Computed values

Ti4CrFe3 (space group P4/mmm, No. 123) by PET-OMat-S (machine-learned potential) => Hill-averaged shear modulus GH 81.71 GPa, Hill-averaged Young's modulus 209.7 GPa, second-order elastic constant C11 304.8 GPa, second-order elastic constant C12 94.00 GPa, second-order elastic constant C13 88.53 GPa, second-order elastic constant C33 299.1 GPa
Ti3In2 (space group R-3m, No. 166) by PET-OMat-S (machine-learned potential) => Hill-averaged shear modulus GH 34.61 GPa, Hill-averaged Young's modulus 92.60 GPa, second-order elastic constant C11 168.9 GPa, second-order elastic constant C12 77.46 GPa, second-order elastic constant C13 53.54 GPa, second-order elastic constant C33 153.8 GPa